DFT results

r2SCAN meta-GGA gives a neutral vacant Sn site (VSn) (site 1 of 3) in Sn3Ge4C (space group P3m1) (cell size N_atoms = 32) an electronic DOS in a window of about ±0.4 eV centered on the Fermi energy of 0.194 states/eV per atom.

HSE06 hybrid DFT predicts that a Pt dopant on an Au site (PtAu) in Ca2AuCu3Ge4 (calcium gold copper germanide) (space group P-4m2) (1/4 substitution) has an electronic DOS in a window of about ±0.4 eV centered on the Fermi energy of 0.316 states/eV per atom.